Calculated properties

According to r2SCAN+rVV10, C14H20N2O10 in No. 2 has an elastic tensor component C44 of 10.3 GPa, an elastic tensor component C55 of 12.7 GPa, an elastic tensor component C66 of 11.8 GPa, an elastic tensor component C14 of 3.2 GPa, an elastic tensor component C15 of -0.1 GPa and an elastic tensor component C16 of 5.7 GPa. According to DFT-r2SCAN, NaGdTiO4 in Pbcm has an elastic tensor component C11 of 153 GPa, an elastic tensor component C12 of 102 GPa, an elastic tensor component C13 of 94.3 GPa, an elastic tensor component C22 of 189 GPa, an elastic tensor component C23 of 60.0 GPa and an elastic tensor component C33 of 209 GPa. At the DFT-r2SCAN level, Y3Co2Ge4 in No. 12 shows an elastic tensor component C44 of 52.8 GPa, an elastic tensor component C55 of 54.3 GPa, an elastic tensor component C66 of 78.4 GPa, an elastic tensor component C15 of 10.1 GPa, an elastic tensor component C25 of 8.3 GPa and an elastic tensor component C35 of -15.6 GPa. At the DFT-r2SCAN level, Ca4In5 in No. 194 shows an elastic tensor component C11 of 69.6 GPa, an elastic tensor component C12 of 23.0 GPa, an elastic tensor component C13 of 21.1 GPa, an elastic tensor component C33 of 54.0 GPa and an elastic tensor component C44 of 8.0 GPa. At the DFT-r2SCAN level, YIrSi2 in No. 63 shows an elastic tensor component C11 of 175 GPa, an elastic tensor component C12 of 100 GPa, an elastic tensor component C13 of 103 GPa, an elastic tensor component C22 of 243 GPa, an elastic tensor component C23 of 141 GPa and an elastic tensor component C33 of 195 GPa. According to DFT-r2SCAN, NaSr3SbO6 in No. 167 has an elastic tensor component C11 of 174 GPa, an elastic tensor component C12 of 71.4 GPa, an elastic tensor component C13 of 50.9 GPa, an elastic tensor component C33 of 195 GPa, an elastic tensor component C44 of 57.3 GPa and an elastic tensor component C14 of -0.3 GPa. At the DFT-r2SCAN level, Co2RhSe4 in No. 2 shows an elastic tensor component C45 of 0.7 GPa, an elastic tensor component C46 of 6.8 GPa and an elastic tensor component C56 of 0.9 GPa. At the DFT-r2SCAN level, NaAuH2 in No. 166 shows an elastic tensor component C11 of 28.2 GPa, an elastic tensor component C12 of 13.6 GPa, an elastic tensor component C13 of 18.8 GPa, an elastic tensor component C33 of 61.7 GPa, an elastic tensor component C44 of 9.6 GPa and an elastic tensor component C14 of -1.9 GPa. According to DFT-r2SCAN, HfTi7N8 in Fm-3m has an elastic tensor component C11 of 604 GPa, an elastic tensor component C12 of 135 GPa and an elastic tensor component C44 of 169 GPa. According to r2SCAN+rVV10, Sr4NTe2 in No. 139 has an elastic tensor component C11 of 69.7 GPa, an elastic tensor component C12 of 14.1 GPa, an elastic tensor component C13 of 23.7 GPa, an elastic tensor component C33 of 91.3 GPa, an elastic tensor component C44 of 9.8 GPa and an elastic tensor component C66 of 21.2 GPa. At the DFT-r2SCAN level, La2ZnSn in No. 225 shows an elastic tensor component C11 of 70.5 GPa, an elastic tensor component C12 of 45.8 GPa and an elastic tensor component C44 of 34.5 GPa. At the r2SCAN+rVV10 level, C12H8Cl2CoN4S2 in No. 2 shows an elastic tensor component C24 of -1.6 GPa, an elastic tensor component C25 of -1.9 GPa, an elastic tensor component C26 of -7.0 GPa, an elastic tensor component C34 of 5.8 GPa, an elastic tensor component C35 of 4.3 GPa and an elastic tensor component C36 of 1.1 GPa. According to r2SCAN+rVV10, C7H8N2O4 in No. 2 has an elastic tensor component C11 of 95.0 GPa, an elastic tensor component C12 of 6.0 GPa, an elastic tensor component C13 of 9.8 GPa, an elastic tensor component C22 of 16.3 GPa, an elastic tensor component C23 of 15.0 GPa and an elastic tensor component C33 of 36.9 GPa. At the DFT-r2SCAN level, CsGaH4 in Pnma shows an elastic tensor component C11 of 15.5 GPa, an elastic tensor component C12 of 7.1 GPa, an elastic tensor component C13 of 6.3 GPa, an elastic tensor component C22 of 14.7 GPa, an elastic tensor component C23 of 5.0 GPa and an elastic tensor component C33 of 18.1 GPa. At the r2SCAN+rVV10 level, C13H16F3NO in No. 2 shows an elastic tensor component C45 of 0.6 GPa, an elastic tensor component C46 of -1.8 GPa and an elastic tensor component C56 of -0.9 GPa. According to r2SCAN+rVV10, N2TeS2 in No. 12 has an elastic tensor component C44 of 4.5 GPa, an elastic tensor component C55 of 3.1 GPa, an elastic tensor component C66 of 25.7 GPa, an elastic tensor component C15 of -1.9 GPa, an elastic tensor component C25 of 1.9 GPa and an elastic tensor component C35 of -0.5 GPa. According to DFT-r2SCAN, Cu2ZnSiSe2S2 in No. 42 has an elastic tensor component C11 of 128 GPa, an elastic tensor component C12 of 39.5 GPa, an elastic tensor component C13 of 64.3 GPa, an elastic tensor component C22 of 143 GPa, an elastic tensor component C23 of 63.2 GPa and an elastic tensor component C33 of 108 GPa. At the DFT-r2SCAN level, NbPd6Al in P4/mmm shows an elastic tensor component C11 of 285 GPa, an elastic tensor component C12 of 156 GPa, an elastic tensor component C13 of 157 GPa, an elastic tensor component C33 of 276 GPa, an elastic tensor component C44 of 110 GPa and an elastic tensor component C66 of 113 GPa. At the r2SCAN+rVV10 level, C12H19NNiSi in No. 2 shows an elastic tensor component C24 of 1.9 GPa, an elastic tensor component C25 of -0.5 GPa, an elastic tensor component C26 of -1.5 GPa, an elastic tensor component C34 of -0.3 GPa, an elastic tensor component C35 of 0.7 GPa and an elastic tensor component C36 of 0.1 GPa. According to DFT-r2SCAN, ordered Ta1.5Nb0.5Co in No. 42 has an elastic tensor component C11 of 387 GPa, an elastic tensor component C12 of 140 GPa, an elastic tensor component C13 of 157 GPa, an elastic tensor component C22 of 324 GPa, an elastic tensor component C23 of 225 GPa and an elastic tensor component C33 of 316 GPa. At the r2SCAN+rVV10 level, C9H12N2O3 in No. 2 shows an elastic tensor component C45 of 1.5 GPa, an elastic tensor component C46 of -3.3 GPa and an elastic tensor component C56 of -1.9 GPa. At the DFT-r2SCAN level, Nb2MoGa2 in P4/mbm shows an elastic tensor component C11 of 268 GPa, an elastic tensor component C12 of 193 GPa, an elastic tensor component C13 of 129 GPa, an elastic tensor component C33 of 291 GPa, an elastic tensor component C44 of 145 GPa and an elastic tensor component C66 of 110 GPa. According to DFT-r2SCAN, aragonite-type PbCO3 has an elastic tensor component C11 of 67.4 GPa, an elastic tensor component C12 of 42.5 GPa, an elastic tensor component C13 of 51.1 GPa, an elastic tensor component C22 of 134 GPa, an elastic tensor component C23 of 70.5 GPa and an elastic tensor component C33 of 106 GPa. According to DFT-r2SCAN, Ca2MgRhO6 in No. 12 has an elastic tensor component C44 of 58.3 GPa, an elastic tensor component C55 of 82.3 GPa, an elastic tensor component C66 of 44.1 GPa, an elastic tensor component C15 of -4.1 GPa, an elastic tensor component C25 of -16.5 GPa and an elastic tensor component C35 of -20.4 GPa.